We ran DFT-r2SCAN on Ga4N2PAs (#82) and found that its density is 5.452 g/cc, its ⟨dNN⟩ is 2.091 Å, its unit-cell edge length a is 5.044 Å, its c-axis lattice parameter is 9.884 Å and its Ga-site bond length averaged over the 2 nearest neighbours is 1.999 Å.

We ran r2SCAN+rVV10 on PtZrS2Se2 (#12) and found that its density is 6.152 g/cc, its ⟨dNN⟩ is 2.497 Å, its unit-cell edge length a is 13.71 Å, its unit cell dimension b is 3.655 Å, its c-axis lattice parameter is 6.052 Å and its β (conventional cell) is 115.2 °.